Calculated properties

r2SCAN molecular dynamics run on molybdenum (110) with 0.5 monolayer of adsorbed oxygen in threefold hollow sites, forming a (2×1) superstructure, recoil ejection of Mo from the surface, kick along the outward normal to the Mo atom, which has 10 Mo-Mo and 2 Mo-O bonds to the surface and lies 1.12 Å below the highest atom, 1.12 nm² cell at 0 K, one trajectory after a recoil of 11.75 eV finished: kinetic energy of Mo along the surface normal at t = 10.6 fs = 10.19 eV, kinetic energy of Mo along the surface normal at t = 23.12 fs = 8.12 eV, kinetic energy of Mo along the surface normal at t = 36.78 fs = 7.00 eV, kinetic energy of Mo along the surface normal at t = 49.12 fs = 5.84 eV, kinetic energy of Mo along the surface normal at t = 65.78 fs = 4.36 eV, kinetic energy of Mo along the surface normal at t = 83.78 fs = 3.09 eV
PBEsol on HSE06 geometries run on theta-Al2O3, complex of an Al vacancy and a N-on-O substitution, charge +3, spin 1/2, on the Al site with 4 O at a mean 1.77 Å and the O site with 3 Al at a mean 1.83 Å, about Cs symmetry finished: combined contribution of all aluminum atoms to the net spin magnetisation = 0.03 electrons, combined contribution of all nitrogen atoms to the net spin magnetisation = 0.44 electrons, combined contribution of all oxygen atoms to the net spin magnetisation = 0.53 electrons
r2SCAN on HSE06 geometries run on wurtzite GaN, complex of a N vacancy and a Sc-on-Ga substitution, charge +2, spin 1/2, about Cs symmetry, nucleus: Ga with 4 N at 1.93 to 2.00 Å, 5.52 Å from the atom with the most spin, mean of 2 alike finished: ⁶⁹Ga quadrupole coupling constant = 15.0 MHz, site spin magnetisation (Voronoi-cell integration) = 0.005 electrons
r2SCAN+rVV10 run on cation-codoped polar orthorhombic HfO2 containing La (6.25% of cation sites) and Nb (6.25% of cation sites), (001) film at 0% biaxial strain, one quasi-random Hf28La2Nb2O64 cell, uniform polarization reversal through the tetragonal structure finished: volume per cation at the transition state = 33.82 Å3, calculated bandgap energy (at the transition state) = 3.64 eV
rev-vdW-DF2 run on reaction Hf(N(CH3)2)3(Cp)* → Hf(cyclo[CCHCHCHCH])(N(CH3)2)3* + H* on Si-terminated HfSi(210) (axes b < c < a) (remark: this method missed its lab check) finished: ETS − EIS, with the adsorbed reactant as initial state = 0.72 eV, transition-state energy referenced to the vapour-phase reactant = -0.90 eV
optB88-vdW//rev-vdW-DF2 run on reaction Ti(CH2)(CH3)Cp2* → Ti(CH3)Cp2* + CH2* on Si/Ti-terminated Ti5Si3(0001) (remark: the same calculation in rev-vdW-DF2 missed its lab check; a bond is so stretched that an adsorbate may be little more than its pieces; the program warned about an electronic state; an adsorbate's ring lies on the surface, and has nearly left its metal; the barrier may be far too high, as the path may not begin at the reactant's lowest pose) finished: ETS − EIS, with the adsorbed reactant as initial state = 0.77 eV
HSE06 on r2SCAN geometries run on amorphous Ga-Zn oxide (Ga:Zn = 1:2), O atom (bonded to 4 Zn; 3.20 Å from the defect) at interstitial H (charge +1; as a hydroxyl; nearest metals Ga at 2.5 Å, Zn at 2.5 Å, Zn at 2.8 Å, Ga at 3.0 Å and Zn at 3.3 Å) (remark: such values missed their lab check; a learned potential made the glass; includes a lasting rearrangement of the glass) finished: oxygen-17 quadrupolar coupling C_Q = -2.25 MHz
PBEsol on r2SCAN geometries run on K substituted at the Ta position in non-crystalline Ta40W35Si25, mean over sites (remark: not checked against measurements; a learned potential made the glass; only 1 site gave a value; sites were chosen for an easy hop of the host's atom) finished: binding energy of the solute–V_Ta pair at neighbouring sites (positive = bound) = 1.55 eV
optB86b-vdW on r2SCAN geometries run on CNb (space group No. 225), Ag interstitial (remark: not checked against measurements; it pushes an atom of C off its site) finished: heat of solution of Ag from bulk silver = 8.70 eV
RPBE//rev-vdW-DF2 run on SiH2CH3–H bond-breaking step SiH3CH3* → SiH2CH3* + H* on Si-terminated CoSi2(111) with 0.7 iPr-dad nm⁻² preadsorbed, 1.49 nm² cell, iPr-dad: 1,4-diisopropyl-1,4-diazabutadiene (remark: DFT didn't follow the whole path; an earlier saddle may be higher; the clean surface's cell may differ in width) finished: TS energy shift, covered minus clean surface, gas-referenced = -0.22 eV
r2SCAN+rVV10 run on free-standing ZrO2 slab (parent phase: polar orthorhombic Pca21, orientation: (111), cation layers: 5), polar axis c, with 1 HF taken up on each face per 46 Å² cell (remark: not checked against measurements; it may have no barrier to the lower form; only metastable) finished: bulk-normalized polar displacement at the slab center (component along the bulk polarization) = 66 %, mid-film cation–anion polar displacement (in-plane magnitude) = 0.190 Å, out-of-plane cation displacement relative to the anions at the slab centre (towards the positive face) = 0.062 Å
r2SCAN+rVV10//rev-vdW-DF2 run on SiBr4(ads) → SiBr3(ads) + Br(ads) on Mo3Si(110) (Si termination, Si precoverage 11.8 nm⁻²), 1.35 nm² cell (remark: the same calculation in rev-vdW-DF2 missed its lab check on clean surfaces' barriers; the surface itself rearranges; the saddle is mainly another motion than the bond's breaking) finished: reverse activation energy relative to the separately adsorbed products = 1.77 eV
r2SCAN with semicore states run on non-crystalline Ga-Zn oxide of metal composition Ga:Zn = 5:1, Ga atom (bonded to 4 O at 1.80 to 1.87 Å) (the higher in coupling of 2 such), defect-free, quenched sample 3 (remark: such values missed their lab check; a learned potential made the glass) finished: quadrupole interaction constant C_Q of the ⁷¹Ga nucleus = 20.3 MHz
r2SCAN run on Al3Ni2 (space group No. 164), Cl interstitial, most stable site, Cl next to 4 Al, host Ni displaced off the lattice sites, Cl taken from Cl2 gas (remark: not checked against measurements; the lowest interstitial has a host atom off its site, which may take a high barrier to reach; in the undisturbed crystal it would dissolve less, bind to vacancies much more strongly and perhaps move faster) finished: heat of solution without zero-point correction = 1.99 eV, ZPE-corrected solution energy = 2.02 eV
RPBE at r2SCAN's lattice run on w-AlN, complex of the H interstitial and an Y-on-Al substitution, charge -1, Cs symmetry, local vibrational mode: the 2nd highest of 3 finished: mode frequency (harmonic) = 1492 1/cm
HSE06 run on V_Si near the SiO2/Si0.25Ge0.75(001) interface (Si0.25Ge0.75 strain-relaxed), 2.4 Å into the Si0.25Ge0.75 from interface 1, at a site bonded to 2 Ge + 2 Si, Fermi level at the VBM of Si0.25Ge0.75, against Si (remark: one site in one model; includes a wider rearrangement of the stack; not checked against measurements) finished: E_f (q = -1) = 3.33 eV